Computed values

| formula | space group | system | functional | computed energy gap [eV] |
|---|---|---|---|---|
| AgSi2Bi2As | Cc, no. 9 | - | r2SCAN+rVV10 | 0.00 |
| MnFe6Ge (manganese iron germanide) | P-6m2, no. 187 | under uniaxial strain of +3.6% in the [11-20] direction, other dimensions fixed | HSE06 hybrid DFT | 0.00 |
| ReFe2Si3 (rhenium iron silicide) | Cmmm, no. 65 | - | DFT (PBEsol) | 0.00 |
| C6H18SSi2 | C2/c, no. 15 | - | r2SCAN+D3(BJ) | 5.19 |